Calculated properties

- FeCuGa2 (space group Fm-3m), (110) surface, slab: large: RPBE DFT (RPBE) adsorption energy for H* 0.13 eV, DFT (RPBE) adsorption energy for S* -0.94 eV, hydrogen adsorption energy minus sulfur adsorption energy calculated with the RPBE functional 1.07 eV
- CoNiGa2Ge (space group P3m1), (11-20) facet: RPBE DFT (RPBE) adsorption energy for H* -0.14 eV, *OH adsorption energy ΔE from RPBE 0.06 eV, ΔE_H* − ΔE_OH* from RPBE -0.20 eV
- Mo13C10 (space group Immm), (001) facet, slab: large: RPBE DFT (RPBE) adsorption energy for H* 0.24 eV, *CO adsorption energy ΔE from RPBE -0.66 eV, ΔE_H* − ΔE_CO* from RPBE 0.91 eV
- MnRh2Ga2Al2 (space group R-3m), (0001) facet: RPBE DFT (RPBE) adsorption energy for H* -0.07 eV
- PtGa (space group P63/mmc), (10-10) facet, slab: large: RPBE DFT (RPBE) adsorption energy for H* -0.08 eV, DFT (RPBE) adsorption energy for S* 0.35 eV, hydrogen adsorption energy minus sulfur adsorption energy calculated with the RPBE functional -0.43 eV
- Ac5RuS4 (space group I4/m), (001) facet: RPBE DFT (RPBE) adsorption energy for H* -0.80 eV, *NH adsorption energy ΔE from RPBE -0.64 eV, ΔE_H* − ΔE_NH* from RPBE -0.16 eV
- Hf4Zr2Sn3N4 (space group P3m1), (0001) facet: RPBE DFT (RPBE) adsorption energy for H* 0.23 eV
- Ta2W2Co2PbSn (space group Cmcm), (010) facet, slab: large: RPBE DFT (RPBE) adsorption energy for H* 0.36 eV
- Ag2In8As7Te3 (space group Cm), (100) surface: RPBE DFT (RPBE) adsorption energy for H* 0.00 eV, DFT (RPBE) adsorption energy for Cl* -0.40 eV, hydrogen adsorption energy minus chlorine adsorption energy calculated with the RPBE functional 0.40 eV
- PdAu4 (space group I4/m), (121) facet, slab: large: RPBE DFT (RPBE) adsorption energy for H* 0.02 eV, DFT (RPBE) adsorption energy for O* 2.44 eV, hydrogen adsorption energy minus oxygen adsorption energy calculated with the RPBE functional -2.42 eV
- Ir3Pd13Sb16 (space group P2/m), (102) facet: RPBE DFT (RPBE) adsorption energy for H* 0.23 eV, DFT (RPBE) adsorption energy for S* 0.01 eV, hydrogen adsorption energy minus sulfur adsorption energy calculated with the RPBE functional 0.22 eV
- HfTa2Hg (space group P4/nmm), (001) facet: RPBE DFT (RPBE) adsorption energy for H* 0.42 eV, *OH adsorption energy ΔE from RPBE 0.73 eV, ΔE_H* − ΔE_OH* from RPBE -0.31 eV
- CaNiAs (space group I41md), (110) facet: RPBE DFT (RPBE) adsorption energy for H* -0.44 eV
- PdPtCdPb (space group Cmcm), (010) surface, slab: large: RPBE DFT (RPBE) adsorption energy for H* -0.23 eV, DFT (RPBE) adsorption energy for S* -0.45 eV, hydrogen adsorption energy minus sulfur adsorption energy calculated with the RPBE functional 0.22 eV
- MgNi2Si2 (space group I4/mmm), (103) surface: RPBE DFT (RPBE) adsorption energy for H* -0.35 eV, DFT (RPBE) adsorption energy for S* -1.37 eV, hydrogen adsorption energy minus sulfur adsorption energy calculated with the RPBE functional 1.02 eV
- NiCu2Au5 (space group P4/mmm), (001) facet: RPBE DFT (RPBE) adsorption energy for H* 0.25 eV, DFT (RPBE) adsorption energy for S* -0.04 eV, hydrogen adsorption energy minus sulfur adsorption energy calculated with the RPBE functional 0.29 eV
- half-Heusler ScRhTe, (110) facet: RPBE DFT (RPBE) adsorption energy for H* -0.16 eV
- Fe2Co3Al (space group P-3m1), (11-20) facet: RPBE DFT (RPBE) adsorption energy for H* -0.61 eV, DFT (RPBE) adsorption energy for N* -0.60 eV, hydrogen adsorption energy minus nitrogen adsorption energy calculated with the RPBE functional -0.01 eV
- SrLaPTe (space group R3m), (11-20) facet: RPBE (remark: relaxed again to a volume 10% larger than its try's) DFT (RPBE) adsorption energy for H* 0.45 eV
- TiCuSi (space group I4/mmm), (112) facet, slab: large: RPBE DFT (RPBE) adsorption energy for H* -0.23 eV
- Ni2O3 (space group R-3c), (01-12) surface: RPBE DFT (RPBE) adsorption energy for H* -1.08 eV, DFT (RPBE) adsorption energy for Cl* 0.49 eV, hydrogen adsorption energy minus chlorine adsorption energy calculated with the RPBE functional -1.57 eV
- NiPt6Al (space group Fm-3m), (111) facet: RPBE DFT (RPBE) adsorption energy for H* -0.36 eV, *OH adsorption energy ΔE from RPBE 0.12 eV, ΔE_H* − ΔE_OH* from RPBE -0.48 eV
- Li3Rh4AgCd4Sn4 (space group P-42m), (101) facet: RPBE (remark: relaxed again to a volume 8% larger than its try's) DFT (RPBE) adsorption energy for H* -0.34 eV
- Ni2Al2Si (space group P-3m1), (0001) facet: RPBE DFT (RPBE) adsorption energy for H* -0.42 eV, *CO adsorption energy ΔE from RPBE -0.76 eV, ΔE_H* − ΔE_CO* from RPBE 0.34 eV
- Mn3Pd6Pb (space group C2/m), (001) surface: RPBE DFT (RPBE) adsorption energy for H* -0.21 eV
- TiPt2Cd (space group Pmmn), (001) facet: RPBE DFT (RPBE) adsorption energy for H* -0.08 eV
- CoGa7Sb8 (space group F-43m), (100) facet: RPBE DFT (RPBE) adsorption energy for H* 0.17 eV
- Li2Rh3Sn (space group P-3m1), (11-20) facet: RPBE DFT (RPBE) adsorption energy for H* -0.77 eV, *OH adsorption energy ΔE from RPBE -0.90 eV, ΔE_H* − ΔE_OH* from RPBE 0.13 eV
- AgScZrTiTe6 (space group P312), (0001) surface: RPBE DFT (RPBE) adsorption energy for H* 0.93 eV, *CO adsorption energy ΔE from RPBE -0.47 eV, ΔE_H* − ΔE_CO* from RPBE 1.40 eV
- Ni6Pb3As5 (space group P-3m1), (0001) facet: RPBE DFT (RPBE) adsorption energy for H* 0.60 eV
- Zr2CSb2 (space group P-3m1), (0001) facet, slab: large: RPBE DFT (RPBE) adsorption energy for H* 0.93 eV
- Fe5Co3 (space group Im-3m), (110) facet, slab: large: RPBE DFT (RPBE) adsorption energy for H* -0.49 eV, DFT (RPBE) adsorption energy for N* -0.51 eV, hydrogen adsorption energy minus nitrogen adsorption energy calculated with the RPBE functional 0.02 eV